[RPA on RPBE's orbitals, for r2SCAN+rVV10's lowest face] BaSr3Sb2O (I4mm, No. 107): RPA surface energy = 0.47 J m-2